First-principles data

Calculations on C7H6N2O5 (space group No. 9) with HSE06 hybrid DFT yield a computed band gap of 3.7 eV.